Calculations on a Pd atom occupying a Cu lattice site (Pd(Cu)) in ZnCu4Ni4 (I4/mmm) (1 of 12 replaced) with r²SCAN yield an average DOS within approximately ±0.4 eV of the Fermi level of 1.005 states/eV per atom.

With HSE, we obtain for a Ti atom occupying a Ta lattice site (Ti(Ta)) (site 3 of 3) in Mo4NbTa3 (P4/mmm) (1 of 12 replaced) an average DOS within approximately ±0.4 eV of the Fermi level of 0.680 states/eV per atom.

With MS1, we obtain for Pt3Al (I4/mcm) an average DOS within approximately ±0.4 eV of the Fermi level of 0.476 states/eV per atom.

With r²SCAN, we obtain for NbTaFeBa3O9 (P3m1) an average DOS within approximately ±0.4 eV of the Fermi level of 0.117 states/eV per atom, a DOS spin polarization near EF of -99.27 %, a highest phonon frequency at q = 0 for the cell used in the calculation of 774.2 1/cm, a maximum site-projected spin moment of 3.668 μ_B and an alloy formation enthalpy from the P-3m1 parent compounds Ba3FeTa2O9 and Ba3FeNb2O9 of -2.642 meV atom⁻¹.

With r2SCAN+rVV10, we obtain for the neutral Mo self-interstitial (Mo(i)) in Mo2WTaSe8 (Cm) (24-atom supercell) (remark: doubtful: the cells may differ in a second way, such as a distortion that only some of them made, so their differences needn't come from the stated change) an average DOS within approximately ±0.4 eV of the Fermi level of 0.220 states/eV per atom.

Calculations on the neutral Zn vacancy (V(Zn)) (site 2 of 2) in Zn3AgTi12 (P4/mmm) (32-atom supercell) with r2SCAN+SOC yield an average DOS within approximately ±0.4 eV of the Fermi level of 1.339 states/eV per atom.

Calculations on PtNi3La2Ge4 (P-4m2) with r²SCAN yield an average DOS within approximately ±0.4 eV of the Fermi level of 0.584 states/eV per atom.

With LDA, we obtain for Ga2Ba3GeSi (C2/c) an average DOS within approximately ±0.4 eV of the Fermi level of 0.443 states/eV per atom.

Calculations on the neutral F self-interstitial (F(i)) in Ti2CF2 (P-3m1) (35-atom supercell) with LDA yield an average DOS within approximately ±0.4 eV of the Fermi level of 0.320 states/eV per atom.

Calculations on a Te atom occupying a P lattice site (Te(P)) (9-fold site) in Pd2P (Cmc2_1) (x_Te = 8.33%) with HISS yield an average DOS within approximately ±0.4 eV of the Fermi level of 0.234 states/eV per atom.

With HSE, we obtain for NbW3S5Te3 (P3m1) an average DOS within approximately ±0.4 eV of the Fermi level of 0.228 states/eV per atom.

With mBEEF, we obtain for a Ga atom occupying an Al lattice site (Ga(Al)) (next to 3 Al, 8 Ru and 3 Ti) in Al3PtRu4Ti2 (Cm) (1 of 9 replaced) an average DOS within approximately ±0.4 eV of the Fermi level of 0.344 states/eV per atom.